m-HfO2, Fe incorporated on the Hf sublattice, charge +2, spin 3, about C1 symmetry, nucleus: Hf with 7 O at 2.02 to 2.23 Å, 3.91 Å from the atom with the most spin
functional: HSE06 hybrid DFT
remark: hardly checked against measurements for such a metal; a lower, rearranged state exists; the isotropic part lacks core polarization
A_iso(¹⁷⁷Hf): -5.03 MHz
¹⁷⁷Hf dipolar HFC A_dip (A∥ = A_iso + 2A_dip): 0.12 MHz